Compound, Space group, System, Functional, Remark, Result, lab value
orthorhombic NbWCN, #38, -, HSE06 hybrid DFT, -, average volume per atom 10.5 A^3/atom, -
trigonal Hf2TiSe4Te2, #156, -, r²SCAN+D3(BJ), -, lattice parameter a 3.756 angstrom; length of lattice vector c 19.15 angstrom; D_calc 6.925 g cm⁻³; average nearest-neighbor distance ⟨d_NN⟩ 2.674 angstrom, -
trigonal CsMgRhCl6, #149, -, BEEF-vdW, -, formation energy -1.50 eV/atom, -
trigonal La2AgIn3, #156, external pressure of 6 GPa, HSE06 hybrid DFT, -, DOS near E_F (about ±0.2 eV) 0.134 states/eV per atom, -
orthorhombic YPb2, #63, "+1.5% (100) biaxial strain, out-of-plane dimension fixed", PET-MAD-S 1.6 (machine-learned potential), without LO-TO splitting, highest-frequency Γ mode without LO–TO splitting 137 cm^-1, -
trigonal TiReSSe3, #156, -, r²SCAN+rVV10, -, calculated E_gap 0.00 eV, -
rock-salt ZrN, #225, -, DFT (PBEsol), -, electrical resistivity at 300 K 11.2 μΩ-cm, "resistivity 13.6 μΩ cm (NaCl type, 298 K)"
tetragonal MgCaTe2, #123, -, r2SCAN meta-GGA, -, frequency of the lowest Γ-point optical mode (negative values denote imaginary frequencies) 48.74 cm^-1, -
orthorhombic Al2BAs3, #44, "(100) biaxial strain, ε = +1%", r2SCAN meta-GGA, -, calculated E_g^dir 1.398 eV, -
tetragonal TaWSi2As2, #99, -, HSE06 hybrid DFT, -, average volume per atom 15.5 A^3/atom, -
hexagonal Hf2N2Te, #194, -, PET-OMAD-S (machine-learned potential), -, compression modulus 146 GPa, -
tetragonal Ti2FeIr2PdAl2, #115, -, HSE12s, -, calculated E_gap 0.00 eV, -